{"compound": "In4GaP5", "space_group": "R3m", "method": "rVV10", "remark": "doubtful: it includes the strain energy of another functional's geometry", "ΔH_f [eV atom⁻¹]": -0.2}
{"compound": "ZnSiBi2", "space_group": "I-42d", "method": "GGA-PBEsol", "ΔH_f [eV atom⁻¹]": 0.2}
{"compound": "K2PBr5", "space_group": "I4mm", "system": "at the lattice parameters of K2PCl5", "method": "r²SCAN", "relative permittivity ε_r (electronic contribution, averaged over directions)": 4.058, "static refractive index n(0) averaged over directions": 2.014, "optical birefringence (extraordinary minus ordinary)": -0.289}
{"compound": "ordered Si0.5Ge0.5O2", "space_group": "Cc", "system": "+0.8% isotropic strain within the (001) plane", "method": "r²SCAN", "out-of-plane strain normal to (001) [%]": -0.187}